DFT results

When the (100) surface of Sr2CuFeO3S (P4/nmm) (3.8 Å film) is calculated with PBEsol+SOC, the DOS near E$_{F}$ (about ±0.2 eV) is 0.306 states/eV per atom, the largest local spin magnetic moment μ$_{spin}$ is 3.730 μ_B and the highest atom-resolved orbital moment m$_{L}$ in absolute value is 0.037 μ_B.

We ran DFT-PBEsol on the (10-11) surface of CoPt2Cu2 (R-3m) (4.6 Å film) and found that its DOS near E$_{F}$ (about ±0.2 eV) is 0.834 states/eV per atom, its spin polarisation in the vicinity of the Fermi level is -45.52 % and its largest local spin magnetic moment μ$_{spin}$ is 2.030 μ_B.

We ran PBEsol+D3(BJ)-ATM on a (100) film of Zr2AlSi2 (about 8 Å thick (on the ordered crystal's own axes), with In for the outermost Al) and found that its DOS near E$_{F}$ (about ±0.2 eV) is 0.600 states/eV per atom.

When the Mg$_{3}$Ge$_{2}$ (101) surface (P4$_{3}$2$_{1}$2) (9.9-Å-thick slab) is calculated with hybrid DFT (HSE06), the DOS near E$_{F}$ (about ±0.2 eV) is 0.184 states/eV per atom.

When the TiNi$_{8}$ (100) surface (I4/mmm) (14.9-Å-thick slab) is calculated with DFT (r2SCAN), the DOS near E$_{F}$ (about ±0.2 eV) is 0.896 states/eV per atom, the spin polarisation in the vicinity of the Fermi level is -64.85 % and the largest local spin magnetic moment μ$_{spin}$ is 0.959 μ_B.

We ran BLYP on the LaRuGe$_{3}$ (100) surface (I4mm) (4.4-Å-thick slab) and found that its DOS near E$_{F}$ (about ±0.2 eV) is 0.564 states/eV per atom.

We ran DFT-PBEsol on the (10-10) surface of PdNi3 (R-3m) (5.9 Å film) and found that its DOS near E$_{F}$ (about ±0.2 eV) is 1.704 states/eV per atom, its spin polarisation in the vicinity of the Fermi level is -74.47 % and its largest local spin magnetic moment μ$_{spin}$ is 0.846 μ_B.

We ran vdW-DF-cx on a (110)-oriented film of LaAlGe (lanthanum aluminum germanide) (around 8 angstroms thick, outermost aluminum swapped out for indium) and found that its DOS near E$_{F}$ (about ±0.2 eV) is 0.501 states/eV per atom.

When the PdAuIn$_{2}$ (10$\bar{1}$0) surface (P$\bar{3}$m1) (3.6-Å-thick slab) is calculated with BEEF-vdW (remark: doubtful), the DOS near E$_{F}$ (about ±0.2 eV) is 0.545 states/eV per atom.

We ran hybrid DFT (HSE06) on the Pd$_{4}$Ag (10$\bar{1}$1) surface (R$\bar{3}$m) (4.8-Å-thick slab) (remark: doubtful) and found that its DOS near E$_{F}$ (about ±0.2 eV) is 0.696 states/eV per atom.

When the Pd$_{3}$Bi (100) surface (Pmma) (21.1-Å-thick slab) is calculated with hybrid DFT (HSE06), the DOS near E$_{F}$ (about ±0.2 eV) is 0.358 states/eV per atom.

We ran DFT-PBEsol on Nb2W3Mo4 (P-3m1) and found that its DOS near E$_{F}$ (about ±0.2 eV) is 0.496 states/eV per atom.

We ran DFT-PBEsol on Ag$_{5}$Cu$_{4}$ (Fmmm) and found that its DOS near E$_{F}$ (about ±0.2 eV) is 0.285 states/eV per atom, its shear modulus (VRH average) is 36.38 GPa, its Young's modulus (Voigt–Reuss–Hill average) is 100.0 GPa, its Poisson's ratio (Voigt–Reuss–Hill average) is 0.375, its longitudinal sound speed in the polycrystalline material is 4.216 km/s and its isotropic aggregate V$_{S}$ is 1.885 km/s.

We ran DFT-PBEsol on the (100) surface of Pt2AgB (P21/m) (11.2 Å film) and found that its DOS near E$_{F}$ (about ±0.2 eV) is 0.331 states/eV per atom.

When a (001) film of PtCu2 (about 11 Å thick, with Ag for the outermost Cu) is calculated with hybrid DFT (HSE06) (remark: doubtful), the DOS near E$_{F}$ (about ±0.2 eV) is 0.313 states/eV per atom.

When the (10-10) surface of Ga5AlN3As3 (P31m) (16.0 Å film) is calculated with DFT-PBEsol, the DOS near E$_{F}$ (about ±0.2 eV) is 0.056 states/eV per atom.

When the TiVAl$_{2}$ (100) surface (I4/mmm) (7.7-Å-thick slab) is calculated with hybrid DFT (HSE06), the DOS near E$_{F}$ (about ±0.2 eV) is 0.536 states/eV per atom.

When La$_{4}$CuZn (P4/mmm) is calculated with hybrid DFT (HSE06), the DOS near E$_{F}$ (about ±0.2 eV) is 0.757 states/eV per atom.

We ran rMS-RPBEl on the BaAu$_{2}$Sn (11$\bar{2}$0) surface (R$\bar{3}$m) (11.9-Å-thick slab) and found that its DOS near E$_{F}$ (about ±0.2 eV) is 0.436 states/eV per atom.

We ran DFT (LDA) on a (11$\bar{2}$0)-oriented film of Y$_{2}$PtTe (roughly 10 angstroms thick, using the ordered phase's crystallographic axes) and found that its DOS near E$_{F}$ (about ±0.2 eV) is 0.550 states/eV per atom.

When the ZrInSn$_{2}$ (110) surface (P4/mmm) (5.5-Å-thick slab) is calculated with mBEEF (remark: doubtful), the DOS near E$_{F}$ (about ±0.2 eV) is 0.775 states/eV per atom.

When BaCuGa$_{2}$ (Cmcm) is calculated with hybrid DFT (HSE06), the DOS near E$_{F}$ (about ±0.2 eV) is 0.386 states/eV per atom.

When the (100) surface of AgCu2Al (Pmmn) (8.6 Å film) is calculated with r2SCAN+rVV10, the DOS near E$_{F}$ (about ±0.2 eV) is 0.359 states/eV per atom.

When the ScAg$_{8}$ (110) surface (I4/mmm) (12.2-Å-thick slab) is calculated with TASK, the DOS near E$_{F}$ (about ±0.2 eV) is 0.395 states/eV per atom.